heterostructure of SiO2 on 4H-SiC with (1-100) substrate orientation, O vacancy (charge 0; 0.3 Å into the amorphous SiO2 from the interface; nearest its centre are Si at 1.4 Å, Si at 1.5 Å and O at 2.5 Å) in a stack by PBEsol on HSE06 geometries (remark: atoms' shifts narrowly missed their lab check; one small model of the interface) → defect-induced Si 2p core-level binding-energy shift without final-state effects, for an individual atom 1.4 Å from the defect centre -0.07 eV, defect-induced Si 2p core-level binding-energy shift without final-state effects, for an individual atom 1.5 Å from the defect centre -0.12 eV, defect-induced O 1s core-level binding-energy shift without final-state effects, for an individual atom 2.5 Å from the defect centre 0.07 eV, defect-induced O 1s core-level binding-energy shift without final-state effects, for an individual atom 2.6 Å from the defect centre 0.02 eV, defect-induced C 1s core-level binding-energy shift without final-state effects, for an individual atom 2.8 Å from the defect centre 0.07 eV, defect-induced C 1s XPS binding energy shift in the initial-state approximation for an atom located 2.9 Å from the center of the defect, ranked 3rd of the 3 types there in descending order of value -0.10 eV